DFT results

CoZr gate electrode on amorphous ZrO<sub>2</sub> | r²SCAN with HSE06 band edges (remark: a learned potential made the glass; doubtful) | p-type Schottky barrier: 4.22 eV
Mo<sub>3</sub>V gate electrode on amorphous ZrO<sub>2</sub> | r²SCAN with HSE06 band edges (remark: a learned potential made the glass; doubtful) | p-type Schottky barrier: 3.96 eV
Cu3W on amorphous SiO2 | r²SCAN with HSE06 band edges (remark: a learned potential made the glass; doubtful) | p-type Schottky barrier: 5.33 eV
Nb3Ti on amorphous HfO2 | r²SCAN with HSE06 band edges (remark: a learned potential made the glass; doubtful) | p-type Schottky barrier: 4.10 eV